crystal & symmetry & case & theory & remark & surface energy γ [J m-2] \\
\hline
WCo & P-6m2 & (11-20) surface, 6.7 Å film & r2SCAN & doubtful: it includes the strain energy of another functional's geometry & 2.7 \\